Task: estimate the rev-vdW-DF2 result for the band of the Si-Cl stretch of Cl bonded to Si (mixed with the motion of the slab's own bonds; one mode per cell) at the reacting site after the step SiCl4(g) → SiCl3* + Cl* (at two bonded surface atoms (bare Si and bare Si)) on Si(110) slab with H atoms on the remaining surface sites (computational cell 1.3 nm² in area) (remark: the product may have lower forms).
Answer: average length of the stretching bonds 2.105 Å

Task: estimate the DFT-PBEsol result for the band of the symmetric C-H stretch of CH2 bonded to two C (mixed with the symmetric C-H stretch of CH3 bonded to C; one mode per cell) at the reacting site after the step O-H* + O-Si(nPr)Cl2* → (O)2Si(nPr)Cl* + HCl (earlier: Si(nPr)Cl3 binds at O-H and loses Cl as HCl) on a-SiO<sub>2</sub> (4.1 OH/nm²) (computational cell 1.5 nm² in area) (remark: one small patch, and a learned potential made the glass; the product may have lower forms).
Answer: average length of the stretching bonds 1.106 Å

Task: estimate the DFT-PBEsol result for the band of the antisymmetric C-H stretch of CH3 bonded to C (the lower in wavenumber of 2 such; 2 modes per cell) at the reacting site after the step Ru(dmbd)(CO)3 → Ru(dmbd)(CO)2* + CO* (dmbd = 2,3-dimethylbutadiene) on pristine W(110) (computational cell 1.1 nm² in area) (remark: the product may have lower forms).
Answer: average length of the stretching bonds 1.106 Å

Q: What does DFT-PBEsol give for the band of the Si-H stretch of SiH3 bonded to Si (the lower in wavenumber of 2 such; one mode per cell) at the reacting site after the step Si2H6(g) → Si2H5* + H* (at the two atoms of one dimer (bare Si and bare Si)) on clean Si<sub>0.5</sub>Ge<sub>0.5</sub>(001)-2×1 (computational cell 2.5 nm² in area) (remark: the product may have lower forms)?
A: The average length of the stretching bonds is 1.511 Å.